Simulation summary

compound  symmetry  case  functional  volume [Å³/atom]
ordered Ga0.75Al0.25As  Cm  under biaxial strain of +0.5% in the (001) plane  MACE-MPA-0 (machine-learned potential)  23.7
Fe5Co4Ni  P4/mmm  -  DFT-r2SCAN  11.5